Q: What does r²SCAN give for Sc6Sn2Sb [P-62m]?
A: The mean Bader charge (Sc) is 1.26 e, the mean Bader charge (Sn) is -2.48 e and the mean Bader charge (Sb) is -2.60 e.

Q: What does r²SCAN give for In3Zr3TiS8 [R-3m]?
A: The mean Bader charge (In) is 0.70 e, the mean Bader charge (Zr) is 2.03 e, the mean Bader charge (Ti) is 1.70 e and the mean Bader charge (S) is -1.24 e.